Calculated properties

r²SCAN+rVV10 run on Pt(NO3)2 [P21/c] finished: second-order elastic constant C44 = 40.5 GPa, second-order elastic constant C55 = 12.9 GPa, second-order elastic constant C66 = 13.8 GPa, second-order elastic constant C15 = -7.1 GPa, second-order elastic constant C25 = -7.7 GPa, second-order elastic constant C35 = -13.2 GPa
DFT (r2SCAN) run on Ca2Pt2Ga [C2/c] finished: second-order elastic constant C11 = 152 GPa, second-order elastic constant C12 = 58.8 GPa, second-order elastic constant C13 = 69.7 GPa, second-order elastic constant C22 = 117 GPa, second-order elastic constant C23 = 54.2 GPa, second-order elastic constant C33 = 132 GPa
r²SCAN+rVV10 run on Sr3Bi2 [R-3] finished: second-order elastic constant C15 = -0.3 GPa
r²SCAN+rVV10 run on YFe [R-3m] finished: second-order elastic constant C11 = 59.3 GPa, second-order elastic constant C12 = 16.0 GPa, second-order elastic constant C13 = 28.5 GPa, second-order elastic constant C33 = 57.6 GPa, second-order elastic constant C44 = 30.4 GPa, second-order elastic constant C14 = 2.8 GPa